When the (110) surface of HfAlC2 (P4/mmm) (9.0 Å film) is calculated with r2SCAN+SOC, the work function Φ is 4.34 eV.
When La4Ag6CuNi (Fmm2) is calculated with MACE-MPA-0 (machine-learned potential), the volume is 24.2 Å³/atom.
We ran LDA on HfTe4 (P4/mcc) (remark: doubtful: it includes the strain energy of another functional's geometry) and found that its enthalpy of formation is -0.49 eV/atom.
We ran PBEsol on the (110) surface of VPd5Cu4 (P4/mmm) (8.5 Å film) and found that its total magnetic moment per atom is 0.16 Bohr magnetons per atom.
When the (010) surface of Fe2Pd7 (Fmmm) (11.3 Å film) is calculated with HSE06, the calculated energy band gap is 0.00 eV.
When YCu4 (I4/mmm) is calculated with LDA (remark: doubtful: it includes the strain energy of another functional's geometry), the enthalpy of formation is -0.12 eV/atom.
When Cl substituting for Se in Pb2Sn2SeTe3 (P1) (1 in 4) is calculated with PBEsol, the unit-cell parameter a is 4.447 Å, the cell parameter along the b axis is 7.656 Å, the c lattice constant is 7.752 Å, the mean dopant–neighbour distance over the 6 closest atoms is 3.171 Å and the per-atom volume change ΔV/V0 is 0.523 %.
We ran LDA on a neutral Pd-on-Sn antisite in FePd9Sn2 (P4/mmm) (24-atom cell, from the pure elements) (remark: doubtful: it includes the strain energy of another functional's geometry) and found that its defect formation energy is 2.27 eV.
We ran HISS on a neutral vacant rhodium site in CaRh3Sn2 (P6mm) (36-atom cell) and found that its DOS near EF (about ±0.4 eV) is 0.327 states/eV per atom.
We ran SevenNet-l3i5 (machine-learned potential) on Hf8Ti4OsRu3 (I4/mmm) and found that its Voigt–Reuss–Hill shear modulus is 22.04 GPa, its aggregate Young's modulus Y (VRH) is 62.85 GPa, its maximum zone-centre vibrational frequency of the computational cell is 180.5 cm^-1, its Poisson's ratio (Voigt–Reuss–Hill average) is 0.426, its polycrystalline longitudinal sound velocity is 3.771 km/s and its transverse elastic wave velocity in the polycrystal is 1.357 km/s.
We ran HSE06 on AgBSe2 (I-42d) (remark: doubtful) and found that its hole effective mass (harmonic mean over directions) is 0.370 m_e.
When a neutral lithium interstitial defect in CdZn3Sn2O8 (R-3m) (28-atom cell, from the pure elements) is calculated with PBEsol, the defect formation energy is -0.72 eV.
When a tungsten atom occupying a selenium lattice site in Rb2SeCl6 (Fm-3m) (1 in 4) is calculated with HSE06, the calculated energy separation between the highest filled and lowest empty states is 1.587 eV, the total spin moment per cell is 2 Bohr magnetons and the largest local magnetic moment (spin contribution) is 1.559 Bohr magnetons.
Measurements on Fe0.5Ni0.5 (alloy, Fm-3m) find an ordered moment of 2.54 μB (single crystal, for Fe, 300 K, disordered, neutron scattering). When NiFe (P4/nmm) is calculated with vdW-DF-cx, the DOS near EF (about ±0.2 eV) is 0.960 states/eV per atom, the Fermi velocity averaged over the Fermi surface is 2.982 10⁵ m/s, the spin polarization near the Fermi level is -25.37 % and the largest local magnetic moment (spin contribution) is 2.384 Bohr magnetons.
We ran PBEsol on TiPtPd (Pnma) and found that its unit-cell parameter a is 4.925 Å, its cell parameter along the b axis is 4.408 Å and its c lattice constant is 8.216 Å.
We ran HSE06 on a silicon atom occupying a phosphorus lattice site (site 1 of 2) in Ga5P2AsSb2 (C2) (1 in 6) and found that its calculated maximum gap around the Fermi energy is 0.797 eV and its calculated energy separation between the highest filled and lowest empty states is 0.000 eV.
We ran r²SCAN on a selenium atom occupying a bromine lattice site in RbBrCl2 (P63/mmc) (1 in 8) and found that its total spin moment per cell is 1 Bohr magnetons and its largest local magnetic moment (spin contribution) is 0.494 Bohr magnetons.
We ran WC on the (100) surface of Ni2MnGa (I4/mmm) (7.5 Å film) and found that its work function Φ is 4.33 eV.
When a neutral vacant phosphorus site (site 2 of 2) in GaAl5N4P2 (Cm) (24-atom cell, from the pure elements) is calculated with SCAN+rVV10 (remark: doubtful: it includes the strain energy of another functional's geometry), the defect formation energy is 2.92 eV.
We ran PBEsol on a neutral vacant vanadium site (site 1 of 2) in V3Mo5N8 (P2/m) (32-atom cell) and found that its DOS near EF (about ±0.4 eV) is 0.360 states/eV per atom, its spin polarization near the Fermi level is 4.50 %, its total spin moment per cell is 0.384 Bohr magnetons and its largest local magnetic moment (spin contribution) is 0.453 Bohr magnetons.
We ran PBEsol on a neutral Fe-on-Cu antisite in CuFeCl3Br (P1) (24-atom cell, from the pure elements) and found that its defect formation energy is 0.41 eV.
When the (001) surface of Pd8AuZn2 (C2/m) (11.8 Å film) is calculated with r²SCAN, the DOS near EF (about ±0.2 eV) is 0.794 states/eV per atom.
When a neutral Si vacancy in BaAuIn2Si (I4mm) (25-atom cell, from the pure elements) is calculated with r²SCAN (remark: doubtful), the defect formation energy is 1.07 eV.
We ran BEEF-vdW on a (110) surface slab of Sr2PdCuAs4 (about 8 Å thick (on the ordered crystal's own axes)) and found that its DOS near EF (about ±0.2 eV) is 0.461 states/eV per atom.
We ran TM on the (001) surface of Ba2SnTe3 (C2/c) (18.1 Å film) and found that its conduction band minimum below the vacuum level is 2.27 eV.
We ran Stillinger-Weber (force field) on CdHgZnS3 (P21) and found that its volume is 23.1 Å³/atom.
When Ga7N2P5 (I-4m2) is calculated with r2SCAN+rVV10, the enthalpy of formation is -0.39 eV/atom.
We ran HSE06 on the (010) surface of Ba3Ag5 (Cmcm) (11.6 Å film) (remark: doubtful: it includes the strain energy of another functional's geometry) and found that its specific surface energy is 0.38 J/m^2.
When the (001) surface of Y6AuAg5 (P2/m) (7.6 Å film) is calculated with r²SCAN, the mean distance to the closest neighbouring atom is 3.039 Å, the z_max − z_min of the slab's atomic positions is 5.034 Å and the shortest nearest-neighbor distance is 2.975 Å.
We ran PBEsol on FeCoNiB3 (Pm) and found that its unit-cell parameter a is 3.876 Å, its cell parameter along the b axis is 2.986 Å and its c lattice constant is 8.008 Å.
When LaAg2Zn2 (I4/mmm) is calculated with LDA, the DOS near EF (about ±0.2 eV) is 0.764 states/eV per atom.
When a silicon atom occupying a bismuth lattice site in SrBi2Al2O7 (R32) (1 in 8) is calculated with PBEsol, the substitution energy E_sub is -2.39 eV.